With vdW-DF2, we obtain for the NO adsorption complex on clean Cu(100) (coverage 0.99 per nm², intact) a closest bonding distance of adsorbate N to surface Cu of 2.22 Å.